First-principles data

Compound, Space group, System, Method, Remark, Surface energy γ relative to the bulk crystal and gas-phase H2 [J/m^2]
Si3GeSn2 (100) surface, "Imm2, No. 44", "film thickness: 6.2 Å, termination: H", MACE-MPA-0 (machine-learned potential), -, 0.196
Ge (001) surface, -, "film thickness: 21.3 Å, termination: H", DFT (PBEsol), -, 0.607
zinc-blende SiGe, F-43m, "(110) surface, 7.9 Å film, hydrogen-capped", DFT (r2SCAN), -, 0.245
hexagonal diamond Si (10-10) surface, -, "film thickness: 6.6 Å, termination: H", DFT (PBE), -, 0.099
SnSi2 (101) surface, "I41/amd, No. 141", "film thickness: 4.0 Å, termination: H", DFT (PBE), doubtful: it includes the strain energy of another functional's geometry, 0.192
Ge5Si, Imm2, "(100) surface, 4.0 Å film, hydrogen-capped", DFT (PBEsol), -, 0.317
Si2GeSn (11-20) surface, "R3m, No. 160", "film thickness: 4.1 Å, termination: H", DFT (PBEsol), -, 0.236
SnSi5 (100) surface, "I-4m2, No. 119", "film thickness: 5.9 Å, termination: H", DFT (PBEsol), -, 0.193
alpha-Sn, Fd-3m, "(110) surface, 11.7 Å film, hydrogen-capped", DFT (PBE), -, 0.454
SnSi3 (11-20) surface, "P3m1, No. 156", "film thickness: 6.0 Å, termination: H", DFT (PBE), doubtful: it includes the strain energy of another functional's geometry, 0.041
SnGe (001) surface, "Pmma, No. 51", "film thickness: 12.3 Å, termination: H", PET-OMat-S (machine-learned potential), -, 0.682
SiSn, P3m1, "(11-20) surface, 6.4 Å film, hydrogen-capped", DFT (PBE), -, 0.116
GeSi5 (100) surface, "Imm2, No. 44", "film thickness: 5.8 Å, termination: H", DFT-LDA, doubtful: it includes the strain energy of another functional's geometry, 0.138
Ge3Sn, C2/m, "(110) surface, 11.9 Å film, hydrogen-capped", WC, doubtful: it includes the strain energy of another functional's geometry, 0.285
Sn2GeSi (11-20) surface, "P3m1, No. 156", "film thickness: 6.4 Å, termination: H", PET-OMat-S (machine-learned potential), -, 0.100
SnSi2Ge3 (010) surface, "Imm2, No. 44", "film thickness: 18.2 Å, termination: H", SevenNet-0 (machine-learned potential), -, 0.063